First-principles data

bare Mo(110), surface Mo atom (bonded to 10 Mo, and to N of the adsorbate; 0.1 Å above the adsorbate-free surface's top heavy atom) beside intact adsorbed MeNH2, coverage 0.89 per nm² / r²SCAN on r²SCAN+rVV10 geometries / Bader charge on Mo in the ground state: 0.20 e / Bader charge on core-ionised Mo, counting the hole's positive charge: -0.24 e